Computed values

MnAl2HfO6 (R3) | PBEsol (remark: not the ground state) | computed band gap: 2.3 eV
Ti2SnPtS8 (P2/m), -0.5% isotropic strain within the (001) plane | r2SCAN+D3(BJ) | computed band gap: 0.1 eV
Cu7Si2 (P-3m1), P = 12 GPa | MS2 | density of states within about 0.2 eV of the Fermi level: 0.225 states/eV per atom
Ta2SnO6 (C2/m), -1.6% isotropic strain within the (001) plane | r2SCAN | hole mass (harmonic mean over directions): 1.646 m_e | energy relative to the unstrained cell: 5.609 meV/atom | mean in-plane stress, positive in tension: -3.663 GPa
CuMoFe2Pt4 (P4/mmm), -0.75% isotropic strain within the (001) plane | HSE06 | computed band gap: 0.0 eV
C26H8F4N4S2 (P21/c), at 0.5 GPa | HSE06+D3 | computed band gap: 0.8 eV
Ga5AlP2Sb4 (C2) | PET-MAD-S 1.6 (machine-learned potential) | bulk modulus: 57 GPa
KTl3I4 (Cmmm) | LDA | energy of formation: -1.0 eV/atom